Computed values

## La3Pt4Zn4 intermetallic (#12), Ni_Zn defect, 1/12 substitution
DFT-PBEsol results
electronic DOS in a window of about ±0.4 eV centered on the Fermi energy: 0.532 states/eV per atom

## Al1 Ga2 In5 Se6 Te2 (#6)
rev-vdW-DF2 results
atomic volume: 29 Å³/atom